First-principles data

formula	symmetry	case	method	remark	Seebeck coefficient at 600 K and a carrier concentration of 1e+18 cm⁻³ [uV/K]	Seebeck coefficient at 600 K and a carrier concentration of 1e+19 cm⁻³ [uV/K]	Seebeck coefficient at 600 K and a carrier concentration of 1e+20 cm⁻³ [uV/K]	Seebeck coefficient at 600 K and a carrier concentration of 1e+21 cm⁻³ [uV/K]
ThTe3	P21/m	holes	r2SCAN+SOC	The undoped crystal's own electrons and holes change the coefficient by 10 μV/K or more up to 10¹⁹ per cm³ at 600 K and up to 10²⁰ at 900 K, and the second set's often at heavier doping and lower temperature too. Those values, of which some even have their sign reversed, hang on the gap, and on giving electrons and holes the same relaxation time. r2SCAN usually makes a gap too narrow. HSE06 gives these bands a gap of 0.76 eV	-162	395	253	113